Mg-Ti-Ru-Ir compound MgTiRuIr (#216) / DFT (r2SCAN) / elastic modulus C44 91.65 GPa / νH 0.300 / longitudinal sound speed in the polycrystalline material 5.562 km s⁻¹ / aggregate shear-wave velocity VS 2.973 km s⁻¹ / Debye temperature from elastic wave velocities 405.0 K
RbMoF6 (R-3) / PET-OMat-S (machine-learned potential) / elastic modulus C44 4.67 GPa / νH 0.300 / longitudinal sound speed in the polycrystalline material 2.559 km s⁻¹ / aggregate shear-wave velocity VS 1.369 km s⁻¹ / Debye temperature from elastic wave velocities 175.1 K
As1 Ga3 In2 P4 (#160) / PET-OMat-S+D3(BJ) (machine-learned potential) / elastic modulus C44 32.10 GPa / νH 0.278 / Vickers hardness HV from an empirical formula 5.474 GPa / longitudinal sound speed in the polycrystalline material 5.042 km s⁻¹ / aggregate shear-wave velocity VS 2.797 km s⁻¹ / Debye temperature from elastic wave velocities 326.9 K
C2 Mo2 Si1 Ti1 (#194) / PET-OMAD-S (machine-learned potential) / elastic modulus C44 179.3 GPa / νH 0.274 / longitudinal sound speed in the polycrystalline material 7.566 km s⁻¹ / aggregate shear-wave velocity VS 4.221 km s⁻¹ / Debye temperature from elastic wave velocities 619.9 K
calcium magnesium copper arsenide Ca3Mg2Cu2As4 (#164) / PET-OMat-S+D3(BJ) (machine-learned potential) / elastic modulus C44 44.40 GPa / νH 0.220 / longitudinal sound speed in the polycrystalline material 5.272 km s⁻¹ / aggregate shear-wave velocity VS 3.160 km s⁻¹ / Debye temperature from elastic wave velocities 379.9 K
Ti-Zr-Sn-Bi compound TiZrSn2Bi2 (#99) / PET-MAD-S 1.6 (machine-learned potential) / elastic modulus C44 38.67 GPa / νH 0.272 / longitudinal sound speed in the polycrystalline material 3.950 km s⁻¹ / aggregate shear-wave velocity VS 2.211 km s⁻¹ / Debye temperature from elastic wave velocities 254.1 K
Ca1 Cl1 Mg1 Sb1 (#166) / PET-OMAD-S+D3(BJ) (machine-learned potential) / elastic modulus C44 32.65 GPa / νH 0.273
Hf-Mn-Co-Rh compound HfMnCoRh (#216) / hybrid DFT (HSE06) / elastic modulus C44 93.38 GPa / maximum atom-resolved spin moment 4.141 μ_B / νH 0.316 / longitudinal sound speed in the polycrystalline material 4.744 km s⁻¹ / aggregate shear-wave velocity VS 2.462 km s⁻¹ / Debye temperature from elastic wave velocities 330.5 K
magnesium tin telluride Mg3SnTe4 (#123) / vdW-DF / elastic modulus C44 25.34 GPa / νH 0.223 / longitudinal sound speed in the polycrystalline material 4.043 km s⁻¹ / aggregate shear-wave velocity VS 2.414 km s⁻¹ / Debye temperature from elastic wave velocities 255.3 K
Cu2 Ge1 Si1 Y1 (#107) / PET-OMat-S (machine-learned potential) / elastic modulus C44 70.92 GPa / νH 0.263 / longitudinal sound speed in the polycrystalline material 5.420 km s⁻¹ / aggregate shear-wave velocity VS 3.072 km s⁻¹ / Debye temperature from elastic wave velocities 400.8 K
CdNiSnSe4 (I-4) / MACE-MPA-0 (machine-learned potential) (remark: not the ground state) / elastic modulus C44 19.79 GPa / νH 0.281 / longitudinal sound speed in the polycrystalline material 2.737 km s⁻¹ / aggregate shear-wave velocity VS 1.509 km s⁻¹ / Debye temperature from elastic wave velocities 167.8 K
CuRh3 (P4/mmm) / PET-OMat-S (machine-learned potential) / elastic modulus C44 137.2 GPa / νH 0.286 / longitudinal sound speed in the polycrystalline material 5.550 km s⁻¹ / aggregate shear-wave velocity VS 3.037 km s⁻¹ / Debye temperature from elastic wave velocities 422.6 K
Cr-Mo-Co compound CrMoCo8 (#83) / PET-OMat-S (machine-learned potential) / elastic modulus C44 154.2 GPa / νH 0.235 / longitudinal sound speed in the polycrystalline material 5.697 km s⁻¹ / aggregate shear-wave velocity VS 3.354 km s⁻¹ / Debye temperature from elastic wave velocities 495.0 K
Ga1 O2 S1 Ti4 (#187) / MACE-MPA-0 (machine-learned potential) (remark: doubtful: it relaxed to a cell whose proportions differ from the given one's by over 8%) / elastic modulus C44 92.42 GPa / νH 0.310 / longitudinal sound speed in the polycrystalline material 6.703 km s⁻¹ / aggregate shear-wave velocity VS 3.518 km s⁻¹ / Debye temperature from elastic wave velocities 502.6 K
TaIrPtZn (I-4m2) / PET-OMat-S (machine-learned potential) / elastic modulus C44 96.15 GPa / νH 0.331 / longitudinal sound speed in the polycrystalline material 4.515 km s⁻¹ / aggregate shear-wave velocity VS 2.271 km s⁻¹ / Debye temperature from elastic wave velocities 305.3 K
HgZn3S2Te2 (P3m1) / DFT (PBEsol) / elastic modulus C44 16.51 GPa / νH 0.336 / longitudinal sound speed in the polycrystalline material 3.695 km s⁻¹ / aggregate shear-wave velocity VS 1.837 km s⁻¹ / Debye temperature from elastic wave velocities 210.3 K
Ca2 Li1 P1 Se1 (#123) / PET-OMat-S (machine-learned potential) / elastic modulus C44 7.05 GPa / νH 0.275
Mg-Au-In compound Mg3Au2In (#123) / MACE-MPA-0 (machine-learned potential) / elastic modulus C44 27.91 GPa / νH 0.331 / longitudinal sound speed in the polycrystalline material 3.167 km s⁻¹ / aggregate shear-wave velocity VS 1.591 km s⁻¹ / Debye temperature from elastic wave velocities 196.6 K
indium gallium aluminum phosphide InGaAlP3 (#156) / GFN1-xTB (tight binding) / elastic modulus C44 28.95 GPa / νH 0.300 / Vickers hardness HV from an empirical formula 4.919 GPa / longitudinal sound speed in the polycrystalline material 5.609 km s⁻¹ / aggregate shear-wave velocity VS 2.996 km s⁻¹ / Debye temperature from elastic wave velocities 349.3 K
Ni-Cu-Al compound NiCu2Al (#123) / PET-OMat-S (machine-learned potential) / elastic modulus C44 91.10 GPa / νH 0.321
scandium lutetium oxide ScLuO3 (#187) / SevenNet-l3i5 (machine-learned potential) / elastic modulus C44 33.43 GPa / νH 0.326 / longitudinal sound speed in the polycrystalline material 6.171 km s⁻¹ / aggregate shear-wave velocity VS 3.134 km s⁻¹ / Debye temperature from elastic wave velocities 414.4 K
Be2 Cd2 S1 Te3 (#115) / MACE-MPA-0 (machine-learned potential) / elastic modulus C44 14.35 GPa / νH 0.359 / longitudinal sound speed in the polycrystalline material 3.707 km s⁻¹ / aggregate shear-wave velocity VS 1.736 km s⁻¹ / Debye temperature from elastic wave velocities 195.5 K
Sr-Ni-Cu compound SrNi2Cu3 (#191) / PET-OMat-S (machine-learned potential) / elastic modulus C44 56.17 GPa / νH 0.301 / longitudinal sound speed in the polycrystalline material 4.627 km s⁻¹ / aggregate shear-wave velocity VS 2.467 km s⁻¹ / Debye temperature from elastic wave velocities 331.0 K
silver zinc indium selenide AgZn2InSe4 (#121) / SevenNet-0 (machine-learned potential) / elastic modulus C44 18.29 GPa / νH 0.367 / longitudinal sound speed in the polycrystalline material 3.554 km s⁻¹ / aggregate shear-wave velocity VS 1.631 km s⁻¹ / Debye temperature from elastic wave velocities 184.0 K